Computed values

Within ωB97M-V/SMD//B3LYP-D4, the aqueous cleavage of the Sn-O bond of Sn(OH)3-OGa(OH)2(H2O) (a cluster model of an oxide of In, Ga, Zn or Sn, such as IGZO or ITO) by H2O2 (keeping its O-O bond) (3 additional explicit water molecules, 1 M etchant, pathway in which the metal first binds the incoming group) (remark: this method missed its lab check; the metal has fewer neighbors than in many solids, so may react far more easily than its film; the metal may hold too few waters; ωB97M-V's barriers on metals are below measured ones; forms with a further bridge, which can be much lower, were left out) is found to have a gas-phase electronic part of the Gibbs energy barrier at 25 °C of 93.8 kJ/mol, a continuum solvation part of the Gibbs energy barrier at 25 °C of -35.9 kJ/mol, a zero-point part of the Gibbs energy barrier at 25 °C of -8.9 kJ/mol, a thermal enthalpy part of the Gibbs energy barrier at 25 °C of -2.8 kJ/mol and an entropic (-TΔS) part of the Gibbs energy barrier at 25 °C of 6.0 kJ/mol.
Within ωB97M-V/SMD//B3LYP-D4, the aqueous cleavage of the Si-N bond of SiF3-N(SiH3)2 (a cluster model of silicon nitride) by water (helped by H2PO4⁻) (3 further explicit waters, etchant at 1 mol/L, associative path) (remark: this method missed its lab check; another path, with a much lower barrier, may be taken instead; ωB97M-V's Si-N barriers are far below those from measured etch rates) is found to have a gas-phase electronic part of the Gibbs energy barrier at 25 °C of 13.0 kJ/mol, a continuum solvation part of the Gibbs energy barrier at 25 °C of 35.2 kJ/mol, a zero-point part of the Gibbs energy barrier at 25 °C of -5.7 kJ/mol, a thermal enthalpy part of the Gibbs energy barrier at 25 °C of -2.3 kJ/mol and an entropic (-TΔS) part of the Gibbs energy barrier at 25 °C of 4.4 kJ/mol.
Within ωB97M-V/SMD//B3LYP-D4, the aqueous cleavage of the Si-N bond of SiF-NH at a corner of the cage Si4(NH)6, whose other corners bear H (a cluster model of silicon nitride) by acid hydrolysis with H3O⁺ (3 additional explicit water molecules, 1 M etchant, associative mechanism) (remark: this method missed its lab check; ωB97M-V's Si-N barriers are far below those from measured etch rates) is found to have a gas-phase electronic part of the Gibbs energy barrier at 25 °C of -113.7 kJ/mol, a continuum solvation part of the Gibbs energy barrier at 25 °C of 51.7 kJ/mol, a zero-point part of the Gibbs energy barrier at 25 °C of 17.0 kJ/mol, a thermal enthalpy part of the Gibbs energy barrier at 25 °C of -2.9 kJ/mol and an entropic (-TΔS) part of the Gibbs energy barrier at 25 °C of 60.9 kJ/mol.
aqueous Sc-N scission with HCl as the etching species (Sc(OH)2(H2O)-NHSc(OH)2(H2O) cluster for ScN) (3 additional explicit water molecules, 1 M preassociated etchant, incoming ligand binds to the metal first) was studied in ωB97M-V/SMD//B3LYP-D4 (remark: this method missed its lab check; the metal has fewer neighbors than in many solids, so may react far more easily than its film; the metal may hold too few waters; ωB97M-V's barriers on metals are below measured ones; forms with a further bridge, which can be much lower, were left out), where its gas-phase electronic part of the Gibbs energy barrier at 25 °C equals 64.0 kJ/mol, its continuum solvation part of the Gibbs energy barrier at 25 °C equals -2.3 kJ/mol, its zero-point part of the Gibbs energy barrier at 25 °C equals -1.8 kJ/mol, its thermal enthalpy part of the Gibbs energy barrier at 25 °C equals -5.9 kJ/mol and its entropic (-TΔS) part of the Gibbs energy barrier at 25 °C equals 12.0 kJ/mol.
the aqueous cleavage of the B-O bond of B(OH)2-OSi(OH)3 (a cluster model of borosilicate glass) by HF with HCl (3 further explicit waters, etchant at 1 mol/L, its parts already together, associative path) was studied in ωB97M-V/SMD//B3LYP-D4 (remark: this method missed its lab check), where its gas-phase electronic part of the Gibbs energy barrier at 25 °C equals -75.1 kJ/mol, its continuum solvation part of the Gibbs energy barrier at 25 °C equals 47.0 kJ/mol, its zero-point part of the Gibbs energy barrier at 25 °C equals 7.8 kJ/mol, its thermal enthalpy part of the Gibbs energy barrier at 25 °C equals -0.8 kJ/mol and its entropic (-TΔS) part of the Gibbs energy barrier at 25 °C equals 56.7 kJ/mol.
the aqueous cleavage of the Si-N bond of Si(NH2)2F-NHSiH3 (a cluster model of silicon nitride) by H2O2 (keeping its O-O bond) (3 additional explicit water molecules, 1 M etchant, associative mechanism) was studied in ωB97M-V/SMD//B3LYP-D4 (remark: this method missed its lab check; probably overstates the barrier, as another protonated group would leave first; ωB97M-V's Si-N barriers are far below those from measured etch rates), where its gas-phase electronic part of the Gibbs energy barrier at 25 °C equals 71.5 kJ/mol, its continuum solvation part of the Gibbs energy barrier at 25 °C equals -18.6 kJ/mol, its zero-point part of the Gibbs energy barrier at 25 °C equals -2.5 kJ/mol, its thermal enthalpy part of the Gibbs energy barrier at 25 °C equals -2.5 kJ/mol and its entropic (-TΔS) part of the Gibbs energy barrier at 25 °C equals 4.7 kJ/mol.
Within ωB97M-V/SMD//B3LYP-D4, the aqueous oxidation of the Si-Si bond of SiH(OH)-SiH2 in the ring SiH(OH)(SiH2)4 (a cluster model of amorphous silicon) by HO2⁻ (3 further explicit waters, etchant at 1 mol/L, multistep oxidation) (remark: this method missed its lab check) is found to have a gas-phase electronic part of the Gibbs energy barrier at 25 °C of 3.7 kJ/mol, a continuum solvation part of the Gibbs energy barrier at 25 °C of 13.6 kJ/mol, a zero-point part of the Gibbs energy barrier at 25 °C of 1.9 kJ/mol, a thermal enthalpy part of the Gibbs energy barrier at 25 °C of -3.9 kJ/mol and an entropic (-TΔS) part of the Gibbs energy barrier at 25 °C of 10.4 kJ/mol.
aqueous Si-N scission with HF as the etching species (Si(OH)3-NHBH2 cluster for SiBN) (3 additional explicit water molecules, 1 M etchant, associative mechanism) was studied in ωB97M-V/SMD//B3LYP-D4 (remark: this method missed its lab check; ωB97M-V's Si-N barriers are far below those from measured etch rates), where its gas-phase electronic part of the Gibbs energy barrier at 25 °C equals 3.5 kJ/mol, its continuum solvation part of the Gibbs energy barrier at 25 °C equals 7.2 kJ/mol, its zero-point part of the Gibbs energy barrier at 25 °C equals 8.6 kJ/mol, its thermal enthalpy part of the Gibbs energy barrier at 25 °C equals -3.8 kJ/mol and its entropic (-TΔS) part of the Gibbs energy barrier at 25 °C equals 57.9 kJ/mol.
the aqueous cleavage of the Si-C bond of Si(OH)3-CH=CH2 (a cluster model of a low-k film, as made or after a plasma) by OH⁻ (3 additional explicit water molecules, 1 M etchant, associative mechanism) was studied in ωB97M-V/SMD//B3LYP-D4 (remark: this method missed its lab check; B3LYP-D4 and ωB97M-V disagree, so the saddle may be misplaced), where its gas-phase electronic part of the Gibbs energy barrier at 25 °C equals 65.0 kJ/mol, its continuum solvation part of the Gibbs energy barrier at 25 °C equals 42.4 kJ/mol, its zero-point part of the Gibbs energy barrier at 25 °C equals -3.1 kJ/mol, its thermal enthalpy part of the Gibbs energy barrier at 25 °C equals -1.8 kJ/mol and its entropic (-TΔS) part of the Gibbs energy barrier at 25 °C equals 4.2 kJ/mol.
NH4⁺-assisted Ga–O cleavage by aqueous HF2⁻ in the Ga(OH)2(H2O)-OGa(OH)2(H2O) model of Ga2O3 (3 additional explicit water molecules, 1 M preassociated etchant, incoming ligand binds to the metal first) was studied in ωB97M-V/SMD//B3LYP-D4 (remark: this method missed its lab check; the metal has fewer neighbors than in many solids, so may react far more easily than its film; the metal may hold too few waters; ωB97M-V's barriers on metals are below measured ones; forms with a further bridge, which can be much lower, were left out), where its gas-phase electronic part of the Gibbs energy barrier at 25 °C equals 21.3 kJ/mol, its continuum solvation part of the Gibbs energy barrier at 25 °C equals 16.7 kJ/mol, its zero-point part of the Gibbs energy barrier at 25 °C equals -5.0 kJ/mol, its thermal enthalpy part of the Gibbs energy barrier at 25 °C equals -0.3 kJ/mol and its entropic (-TΔS) part of the Gibbs energy barrier at 25 °C equals -1.2 kJ/mol.
the aqueous cleavage of the Si-O bond of Si(OSi(OH)3)F2-OSi(OH)3 (a cluster model of SiO2) by H3PO4 (3 additional explicit water molecules, 1 M etchant, associative mechanism) was studied in ωB97M-V/SMD//B3LYP-D4 (remark: this method missed its lab check), where its gas-phase electronic part of the Gibbs energy barrier at 25 °C equals -108.2 kJ/mol, its continuum solvation part of the Gibbs energy barrier at 25 °C equals 96.7 kJ/mol, its zero-point part of the Gibbs energy barrier at 25 °C equals -2.6 kJ/mol, its thermal enthalpy part of the Gibbs energy barrier at 25 °C equals -4.6 kJ/mol and its entropic (-TΔS) part of the Gibbs energy barrier at 25 °C equals 69.9 kJ/mol.
the oxidation of the Si-Si linkage in SiH2(SiH3)-SiH3 (a molecular model of silicon) in aqueous media with Br2 as the oxidant (one-step oxidation, [etchant] = 1 M, 3 extra explicit H2O) was studied in ωB97M-V/SMD//B3LYP-D4 (remark: this method missed its lab check; a lower path may exist), where its gas-phase electronic part of the Gibbs energy barrier at 25 °C equals 42.1 kJ/mol, its continuum solvation part of the Gibbs energy barrier at 25 °C equals 0.0 kJ/mol, its zero-point part of the Gibbs energy barrier at 25 °C equals 1.0 kJ/mol, its thermal enthalpy part of the Gibbs energy barrier at 25 °C equals 3.1 kJ/mol and its entropic (-TΔS) part of the Gibbs energy barrier at 25 °C equals 42.7 kJ/mol.
Within ωB97M-V/SMD//B3LYP-D4, the aqueous-phase reaction of the OH⁻ anion with the cyclic silicon nitride cluster Si(OH)2NH(SiH2NH)3 that breaks the Si–N bond of Si(OH)2-NH (3 additional explicit water molecules, 1 M etchant, associative mechanism) (remark: this method missed its lab check; ωB97M-V's Si-N barriers are far below those from measured etch rates) is found to have a gas-phase electronic part of the Gibbs energy barrier at 25 °C of 87.7 kJ/mol, a continuum solvation part of the Gibbs energy barrier at 25 °C of -34.7 kJ/mol, a zero-point part of the Gibbs energy barrier at 25 °C of 5.2 kJ/mol, a thermal enthalpy part of the Gibbs energy barrier at 25 °C of -4.4 kJ/mol and an entropic (-TΔS) part of the Gibbs energy barrier at 25 °C of 11.7 kJ/mol.
Si–Ge bond cleavage in SiH2(GeH3)-GeH3 (a cluster model of SiGe) by HF2⁻ in aqueous solution (3 additional explicit water molecules, 1 M etchant, associative mechanism) was studied in ωB97M-V/SMD//B3LYP-D4 (remark: this method missed its lab check; rough, as its top isn't a saddle; ωB97M-V's barriers for Ge and SiGe are far above those from measured etch rates), where its gas-phase electronic part of the Gibbs energy barrier at 25 °C equals -25.4 kJ/mol, its continuum solvation part of the Gibbs energy barrier at 25 °C equals 51.3 kJ/mol, its zero-point part of the Gibbs energy barrier at 25 °C equals 1.5 kJ/mol, its thermal enthalpy part of the Gibbs energy barrier at 25 °C equals 2.8 kJ/mol and its entropic (-TΔS) part of the Gibbs energy barrier at 25 °C equals 45.2 kJ/mol.
the Si–Ge oxidation reaction between HO2⁻ and the SiH2(OH)–Ge(GeH3)3 molecular cluster model of SiGe in aqueous solution (multistep oxidation in 1 M etchant with 3 extra explicit solvent waters) was studied in ωB97M-V/SMD//B3LYP-D4 (remark: this method missed its lab check; ωB97M-V's barriers for Ge and SiGe are far above those from measured etch rates), where its gas-phase electronic part of the Gibbs energy barrier at 25 °C equals 17.5 kJ/mol, its continuum solvation part of the Gibbs energy barrier at 25 °C equals 6.1 kJ/mol, its zero-point part of the Gibbs energy barrier at 25 °C equals 0.0 kJ/mol, its thermal enthalpy part of the Gibbs energy barrier at 25 °C equals -2.0 kJ/mol and its entropic (-TΔS) part of the Gibbs energy barrier at 25 °C equals 5.5 kJ/mol.
the aqueous cleavage of the Si-Ge bond of SiH2(GeH3)-GeH3 (a cluster model of SiGe) by HF with HCl (3 further explicit waters, etchant at 1 mol/L, its parts already together, direct path with no adduct) was studied in ωB97M-V/SMD//B3LYP-D4 (remark: this method missed its lab check; ωB97M-V's barriers for Ge and SiGe are far above those from measured etch rates), where its gas-phase electronic part of the Gibbs energy barrier at 25 °C equals 88.5 kJ/mol, its continuum solvation part of the Gibbs energy barrier at 25 °C equals -29.6 kJ/mol, its zero-point part of the Gibbs energy barrier at 25 °C equals 5.7 kJ/mol, its thermal enthalpy part of the Gibbs energy barrier at 25 °C equals 2.4 kJ/mol and its entropic (-TΔS) part of the Gibbs energy barrier at 25 °C equals 49.0 kJ/mol.